At the r²SCAN+rVV10 level, Cd3BeTe4 (space group P-43m) shows an energy of formation of -0.47 eV/atom.
According to DFT-r2SCAN, MgPd (space group P4/mmm) has an energy of formation of -0.73 eV/atom.
At the r²SCAN+rVV10 level, LiBiTe2 (space group R-3m) shows an energy of formation of -0.60 eV/atom.
At the DFT-r2SCAN level, HgAl4 (space group P-3) shows an energy of formation of 0.05 eV/atom.
According to DFT-r2SCAN, Ni5Ir2Al5Si3 (space group Pmm2) has an energy of formation of -0.65 eV/atom.
As measured, TeI (α, P-1) has a formation enthalpy of -7.95 kJ/mol, or -0.0412 eV/atom (298.15 K, vapour pressure). According to r²SCAN+D4, TeI (space group P-3m1) has an energy of formation of -0.03 eV/atom.
At the DFT-r2SCAN level, Ni20Pt9 (space group P-3) shows an energy of formation of 0.03 eV/atom.
According to r²SCAN+U, CuTcO4 (space group Fd-3m) has an energy of formation of -1.33 eV/atom.